Calculated properties

the asymmetric 59° grain boundary (-9 3 4)/(7 -1 -16) in C11b MoSi2
functional: DFT (PBEsol)
remark: not checked against measurements
grain boundary energy: 2.33 J/m²